## reaction of F⁻(aq) with the low-k SiOCH model cluster SiF3-CH3 that breaks the Si–C bond, 2 additional explicit waters, etchant concentration 1 mol/L, associative mechanism, alternative to the lowest-energy path located
r2SCAN-D4/SMD//B3LYP-D4 results
remark: this method missed its lab check; rough, as a constrained structure stands in for a saddle
effective activation Gibbs energy at 25 °C (maximum rise above the lowest preceding minimum, reactants included): 115.4 kJ/mol

## aqueous cleavage of the B-O bond of B(OH)2-OPO(OH)2 (a cluster model of borophosphosilicate glass) by water (helped by H3PO4), 1 M etchant, 3 more waters treated explicitly, associative channel
r2SCAN-D4/SMD//B3LYP-D4 results
remark: this method missed its lab check
effective activation Gibbs energy at 25 °C (maximum rise above the lowest preceding minimum, reactants included): 28.5 kJ/mol
log10(k_Eyring/s⁻¹) per bond at 25 °C with 1 mol/L etchant: 7.8

## aqueous cleavage of the Si-Si bond of SiH2(OH)-SiH2CH3 (a cluster model of carbon-doped silicon) by water, in neat water with 3 additional explicit waters, direct route without adduct formation
ωB97M-V/SMD//B3LYP-D4 results
remark: this method missed its lab check
effective activation Gibbs energy at 25 °C (maximum rise above the lowest preceding minimum, reactants included): 130.1 kJ/mol
log10 of the Eyring rate constant per bond (s⁻¹) in pure water at 25 °C: -10.0

## the aqueous cleavage of the Ti-N bond of Ti(OH)3-NH2 (a cluster model of the oxidised surface of a nitride of Ti) by HCl, 3 further explicit waters, etchant at 1 mol/L, its parts already together, a path on which the metal first binds the new group
ωB97M-V/SMD//B3LYP-D4 results
remark: this method missed its lab check; a lower path may exist; the metal has fewer neighbors than in many solids, so may react far more easily than its film; the metal may hold too few waters; ωB97M-V's barriers on metals are below measured ones
effective activation Gibbs energy at 25 °C (maximum rise above the lowest preceding minimum, reactants included): 116.4 kJ/mol
log10 of the Eyring rate constant per bond (s⁻¹) at 25 °C and 1 M preassociated etchant: -7.6

## aqueous reaction Si(NH2)F2-NHSiH3 + OH⁻ (Si–N scission, SiN_x cluster model), 1 M etchant, 3 more waters treated explicitly, associative channel
ωB97M-V/C-PCM//B3LYP-D4 results
remark: this method missed its lab check; ωB97M-V's Si-N barriers are far below those from measured etch rates
effective activation Gibbs energy at 25 °C (maximum rise above the lowest preceding minimum, reactants included): 53.1 kJ/mol
log10(k_Eyring/s⁻¹) per bond at 25 °C with 1 mol/L etchant: 3.5

## the aqueous oxidation of the Ge-H bond of GeH(GeH3)F-H (a cluster model of germanium) by H2O2, 3 further explicit waters, etchant at 1 mol/L, multistep oxidation
ωB97M-V/SMD//B3LYP-D4 results
remark: this method missed its lab check; probably too high, as this functional overestimates saddles with a long O-O bond; ωB97M-V's barriers for Ge and SiGe are far above those from measured etch rates
effective activation Gibbs energy at 25 °C (maximum rise above the lowest preceding minimum, reactants included): 144.0 kJ/mol
log10(k_Eyring/s⁻¹) per bond at 25 °C with 1 mol/L etchant: -12.4
log10 of the dilute-limit bimolecular TST rate constant per bond in M⁻¹ s⁻¹ at 25 °C: -12.4

## Si(SiH3)F2-SiH3 + H2O (F⁻-assisted aqueous Si–Si cleavage, Si cluster model), 3 additional explicit waters, etchant concentration 1 mol/L, associative mechanism, alternative to the lowest-energy path located
ωB97M-V/SMD//B3LYP-D4 results
remark: this method missed its lab check
effective activation Gibbs energy at 25 °C (maximum rise above the lowest preceding minimum, reactants included): 70.6 kJ/mol

## OH⁻-mediated Si–Ge bond scission in the SiGe model cluster Si(GeH3)2F-GeH3 in water, 1 M etchant, 3 more waters treated explicitly, associative channel
ωB97M-V/C-PCM//B3LYP-D4 results
remark: this method missed its lab check; ωB97M-V's barriers for Ge and SiGe are far above those from measured etch rates
effective activation Gibbs energy at 25 °C (maximum rise above the lowest preceding minimum, reactants included): 28.5 kJ/mol
log10(k_Eyring/s⁻¹) per bond at 25 °C with 1 mol/L etchant: 7.8

## the aqueous cleavage of the B-O bond of [B(OH)3-OH]⁻ by HF, 3 further explicit waters, etchant at 1 mol/L, dissociative path
LC-ωPBE-D3(BJ)/SMD//B3LYP-D4 results
remark: this method missed its lab check
effective activation Gibbs energy at 25 °C (maximum rise above the lowest preceding minimum, reactants included): 29.1 kJ/mol
log10(k_Eyring/s⁻¹) per bond at 25 °C with 1 mol/L etchant: 7.7

## HF2⁻-mediated Si–O bond scission in the SiO2 model cluster Si(OSiH3)F2-OSiH3 in water, 1 M etchant, 3 more waters treated explicitly, associative channel
LC-ωPBE-D3(BJ)/SMD//B3LYP-D4 results
remark: this method missed its lab check
effective activation Gibbs energy at 25 °C (maximum rise above the lowest preceding minimum, reactants included): 33.8 kJ/mol
log10(k_Eyring/s⁻¹) per bond at 25 °C with 1 mol/L etchant: 6.9

## Si–Si bond cleavage in the silicon cluster model Si(SiH3)F2-SiH3 by two HF molecules in aqueous solution, 3 additional explicit water molecules, 1 M preassociated etchant, alternative associative pathway, not the lowest path found
ωB97M-V/SMD//B3LYP-D4 results
remark: this method missed its lab check; the vibrations don't confirm a saddle
effective activation Gibbs energy at 25 °C (maximum rise above the lowest preceding minimum, reactants included): 89.7 kJ/mol

## aqueous cleavage of the Ge-Ge bond of GeH3-GeH3 (a cluster model of germanium) by OH⁻, 3 more waters included explicitly, 1 mol dm⁻³ etchant, proceeds directly with no adduct
DLPNO-CCSD(T)/CBS//B3LYP-D4 plus ωB97M-V/SMD solvation results
remark: this method missed its lab check; ωB97M-V's barriers for Ge and SiGe are far above those from measured etch rates
effective activation Gibbs energy at 25 °C (maximum rise above the lowest preceding minimum, reactants included): 105.2 kJ/mol
log10(k_Eyring/s⁻¹) per bond at 25 °C with 1 mol/L etchant: -5.6

## breaking of the In-P bond in a cluster model of InP, In(OH)2(H2O)-PH2, on reaction with HF in the aqueous phase, +3 explicit H₂O, c(etchant) = 1 mol/L, metal first coordinates the entering group, alternative to the most favorable path found
ωB97M-V/SMD//B3LYP-D4 results
remark: this method missed its lab check; the metal has fewer neighbors than in many solids, so may react far more easily than its film; the metal may hold too few waters; ωB97M-V's barriers on metals are below measured ones
effective activation Gibbs energy at 25 °C (maximum rise above the lowest preceding minimum, reactants included): 95.1 kJ/mol

## the aqueous cleavage of the Al-N bond of Al(OH)2(H2O)-NHAl(OH)2(H2O) (a cluster model of AlN) by water, 3 further explicit waters, in pure water, hydrolysis
LC-ωPBE-D3(BJ)/SMD//B3LYP-D4 results
remark: this method missed its lab check; the metal has fewer neighbors than in many solids, so may react far more easily than its film; the metal may hold too few waters; ωB97M-V's barriers on metals are below measured ones; forms with a further bridge, which can be much lower, were left out
effective activation Gibbs energy at 25 °C (maximum rise above the lowest preceding minimum, reactants included): 65.4 kJ/mol
log10 of the Eyring rate constant per bond (s⁻¹) in pure water at 25 °C: 1.3

## aqueous-phase Zr–O bond scission by HF + H3O⁺ in the ZrO2 model cluster Zr(OH)3-OZr(OH)3, microsolvated by 3 additional H2O, c(preassociated etchant) = 1 mol/L, entering ligand first adds to the metal center
LC-ωPBE-D3(BJ)/SMD//B3LYP-D4 results
remark: this method missed its lab check; the metal has fewer neighbors than in many solids, so may react far more easily than its film; the metal may hold too few waters; ωB97M-V's barriers on metals are below measured ones; forms with a further bridge, which can be much lower, were left out
effective activation Gibbs energy at 25 °C (maximum rise above the lowest preceding minimum, reactants included): 49.4 kJ/mol
log10 of the Eyring rate constant per bond (s⁻¹) at 25 °C and 1 M preassociated etchant: 4.1

## H3O⁺-assisted hydrolysis of Si(NH2)3–N(CH3)SiH3 (a cluster mimicking SiCN) at the Si–N bond in water, 3 additional explicit waters, etchant concentration 1 mol/L, associative mechanism, alternative to the lowest-energy path located
PBE0-D3(BJ)/SMD//B3LYP-D4 results
remark: this method missed its lab check; ωB97M-V's Si-N barriers are far below those from measured etch rates
effective activation Gibbs energy at 25 °C (maximum rise above the lowest preceding minimum, reactants included): 64.0 kJ/mol

## the aqueous cleavage of the Si-O bond of Si(CH3)3-OSi(OH)3 (a cluster model of a silylated oxide or low-k film) by NH2O⁻, 3 further explicit waters, etchant at 1 mol/L, associative path
LC-ωPBE-D3(BJ)/SMD//B3LYP-D4 results
remark: this method missed its lab check
effective activation Gibbs energy at 25 °C (maximum rise above the lowest preceding minimum, reactants included): 96.6 kJ/mol
log10(k_Eyring/s⁻¹) per bond at 25 °C with 1 mol/L etchant: -4.1

## scission of the Si–O bond in the borosilicate glass model cluster Si(OH)3-OB(OH)2 by aqueous HF2⁻, 3 additional explicit waters, etchant concentration 1 mol/L, associative mechanism, alternative to the lowest-energy path located
ωB97M-V/SMD//B3LYP-D4 results
remark: this method missed its lab check
effective activation Gibbs energy at 25 °C (maximum rise above the lowest preceding minimum, reactants included): 36.2 kJ/mol

## breaking of the germanium–germanium bond in Ge(SiH3)2(OH)-GeH3 (a molecular model of SiGe) by the F⁻ ion in water, 3 more waters included explicitly, 1 mol dm⁻³ etchant, proceeds directly with no adduct
r2SCAN-D4/SMD//B3LYP-D4 results
remark: this method missed its lab check; ωB97M-V's barriers for Ge and SiGe are far above those from measured etch rates
effective activation Gibbs energy at 25 °C (maximum rise above the lowest preceding minimum, reactants included): 119.8 kJ/mol
log10(k_Eyring/s⁻¹) per bond at 25 °C with 1 mol/L etchant: -8.2

## solution-phase oxidation by HO2⁻ of the Si–Si linkage in Si(SiH3)(OH)2–SiH3 (a cluster mimicking silicon, with water as solvent), stepwise oxidative pathway, 1 M etchant, 3 added explicit waters
LC-ωPBE-D3(BJ)/SMD//B3LYP-D4 results
remark: this method missed its lab check
effective activation Gibbs energy at 25 °C (maximum rise above the lowest preceding minimum, reactants included): 45.5 kJ/mol
log10(k_Eyring/s⁻¹) per bond at 25 °C with 1 mol/L etchant: 4.8

## the aqueous cleavage of the Si-H bond of Si(OH)F2-H by HF2⁻, 3 further explicit waters, etchant at 1 mol/L, an alternative to the lowest path found, associative path
LC-ωPBE-D3(BJ)/SMD//B3LYP-D4 results
remark: this method missed its lab check
effective activation Gibbs energy at 25 °C (maximum rise above the lowest preceding minimum, reactants included): 54.9 kJ/mol

## the aqueous cleavage of the Si-O bond of Si(OH)3-OSiH3 (a cluster model of SiO2) by HF with acetic acid, 3 further explicit waters, etchant at 1 mol/L, its parts already together, an alternative to the lowest path found, associative path
ωB97M-V/C-PCM//B3LYP-D4 results
remark: this method missed its lab check
effective activation Gibbs energy at 25 °C (maximum rise above the lowest preceding minimum, reactants included): 54.7 kJ/mol

## the aqueous cleavage of the Ta-O bond of TaO(OH)2-OTaO(OH)2 (a cluster model of Ta2O5) by NH2OH (by its O), 3 further explicit waters, etchant at 1 mol/L, an alternative to the lowest path found, a path on which the metal first binds the new group
r2SCAN-D4/SMD//B3LYP-D4 results
remark: this method missed its lab check; the metal has fewer neighbors than in many solids, so may react far more easily than its film; the metal may hold too few waters; ωB97M-V's barriers on metals are below measured ones; forms with a further bridge, which can be much lower, were left out
effective activation Gibbs energy at 25 °C (maximum rise above the lowest preceding minimum, reactants included): 54.1 kJ/mol

## oxidation of the Ge–Si bond in SiGe (modeled by the cluster GeH2(SiH3)-SiH3) by H2O2 combined with HF in aqueous solution, 3 extra explicit H2O, preassociated etchant at 1 mol/L, concerted oxidation
PBE0-D3(BJ)/SMD//B3LYP-D4 results
remark: this method missed its lab check; ωB97M-V's barriers for Ge and SiGe are far above those from measured etch rates
effective activation Gibbs energy at 25 °C (maximum rise above the lowest preceding minimum, reactants included): 110.1 kJ/mol
log10 of the Eyring rate constant per bond (s⁻¹) at 25 °C and 1 M preassociated etchant: -6.5

## the aqueous cleavage of the Si-H bond of SiH(GeH3)F-H (a cluster model of SiGe) by HF, 3 further explicit waters, etchant at 1 mol/L, associative path
ωB97M-V/SMD//B3LYP-D4 results
remark: this method missed its lab check
effective activation Gibbs energy at 25 °C (maximum rise above the lowest preceding minimum, reactants included): 63.3 kJ/mol
log10(k_Eyring/s⁻¹) per bond at 25 °C with 1 mol/L etchant: 1.7
log10 of the dilute-limit bimolecular TST rate constant per bond in M⁻¹ s⁻¹ at 25 °C: 1.7

## rupture of the Si–N linkage of Si(NH2)2F–NHSiH3 (a molecular model of silicon nitride) on reaction with the F⁻ ion in water, 1 M etchant, 4 more waters treated explicitly, associative channel
LC-ωPBE-D3(BJ)/SMD//B3LYP-D4 results
remark: this method missed its lab check; probably overstates the barrier, as another protonated group would leave first; ωB97M-V's Si-N barriers are far below those from measured etch rates
effective activation Gibbs energy at 25 °C (maximum rise above the lowest preceding minimum, reactants included): 85.1 kJ/mol
log10(k_Eyring/s⁻¹) per bond at 25 °C with 1 mol/L etchant: -2.1

## aqueous cleavage of the Si-O bond of Si(CH2Cl)(OH)2-OSiH3 (a cluster model of a low-k film or a silane's monolayer) by water (helped by H3PO4), 3 additional explicit waters, etchant concentration 1 mol/L, associative mechanism, alternative to the lowest-energy path located
LC-ωPBE-D3(BJ)/SMD//B3LYP-D4 results
remark: this method missed its lab check
effective activation Gibbs energy at 25 °C (maximum rise above the lowest preceding minimum, reactants included): 95.5 kJ/mol

## the aqueous cleavage of the Si-N bond of Si(NHSiH3)2(NH2)-NHSiH3 (a cluster model of silicon nitride) by OH⁻, 3 further explicit waters, etchant at 1 mol/L, associative path
r2SCAN-D4/SMD//B3LYP-D4 results
remark: this method missed its lab check; ωB97M-V's Si-N barriers are far below those from measured etch rates
effective activation Gibbs energy at 25 °C (maximum rise above the lowest preceding minimum, reactants included): 50.4 kJ/mol
log10(k_Eyring/s⁻¹) per bond at 25 °C with 1 mol/L etchant: 4.0

## aqueous reaction Si(NH2)2(OH)-NHSiH3 + OH⁻ (Si–N scission, SiN_x cluster model), 3 additional explicit waters, etchant concentration 1 mol/L, associative mechanism, alternative to the lowest-energy path located
LC-ωPBE-D3(BJ)/SMD//B3LYP-D4 results
remark: this method missed its lab check; ωB97M-V's Si-N barriers are far below those from measured etch rates
effective activation Gibbs energy at 25 °C (maximum rise above the lowest preceding minimum, reactants included): 60.1 kJ/mol

## the aqueous cleavage of the Si-O bond of Si(SiH3)3-OH (a cluster model of silicon) by HF with H3O⁺, 3 further explicit waters, etchant at 1 mol/L, its parts already together, direct path with no adduct
LC-ωPBE-D3(BJ)/SMD//B3LYP-D4 results
remark: this method missed its lab check
effective activation Gibbs energy at 25 °C (maximum rise above the lowest preceding minimum, reactants included): 47.7 kJ/mol
log10 of the Eyring rate constant per bond (s⁻¹) at 25 °C and 1 M preassociated etchant: 4.4

## aqueous-phase reaction of F⁻ with Si(SiH3)3-SiH3 (Si cluster model) that breaks the Si-Si bond, 3 more waters included explicitly, 1 mol dm⁻³ etchant, proceeds directly with no adduct
LC-ωPBE-D3(BJ)/SMD//B3LYP-D4 results
remark: this method missed its lab check
effective activation Gibbs energy at 25 °C (maximum rise above the lowest preceding minimum, reactants included): 153.9 kJ/mol
log10(k_Eyring/s⁻¹) per bond at 25 °C with 1 mol/L etchant: -14.2

## the aqueous cleavage of the Ga-N bond of Ga(OH)2(H2O)-NHGa(OH)2(H2O) (a cluster model of GaN) by HCl, 3 further explicit waters, etchant at 1 mol/L, its parts already together, a path on which the metal first binds the new group
ωB97M-V/SMD//B3LYP-D4 results
remark: this method missed its lab check; the metal has fewer neighbors than in many solids, so may react far more easily than its film; the metal may hold too few waters; ωB97M-V's barriers on metals are below measured ones; forms with a further bridge, which can be much lower, were left out
effective activation Gibbs energy at 25 °C (maximum rise above the lowest preceding minimum, reactants included): 54.3 kJ/mol
log10 of the Eyring rate constant per bond (s⁻¹) at 25 °C and 1 M preassociated etchant: 3.3